Simulation summary

## Sc2AlN3 [I4/mmm], P = 1.5 GPa
GAM results
calculated band gap: 0.27 eV